DFT results

Calculations on an ordered monolayer of the phosphonic acid C11H23O3P (R-PO(OH)2 → RPO3H* + H*, R = undec-10-enyl, H* on a surface anion) on bare rutile SnO<sub>2</sub>(110) (3.11 molecules/nm², 2 per cell) with rev-vdW-DF2 (remark: this kind of calculation missed its lab check; sensitive to the slab's thickness; such tilts were far too large; a proton has passed between the heads, so the equation gives their average form) yield an avg. tail tilt vs. surface normal of 56.5 °.